DFT results

According to transition-state theory on ωB97M-V//r2SCAN+rVV10, bis(hexafluoroacetylacetonato)copper adsorbed on amorphous SiO2 with 4.1 OH per nm² (2.90 nm² cell) (remark: not checked against measurements; one patch of a glass that a learned potential made; the slab has a lower form) has a Arrhenius activation energy of molecular desorption (250 °C) of 1.33 eV, a log10 of the rate constant of molecular desorption in s⁻¹ (150 °C) of 2.7, a log10 of the rate constant of molecular desorption in s⁻¹ (250 °C) of 5.8, a log10 of the rate constant of molecular desorption in s⁻¹ (350 °C) of 7.8 and a log10 of the rate constant of molecular desorption in s⁻¹ (450 °C) of 9.3.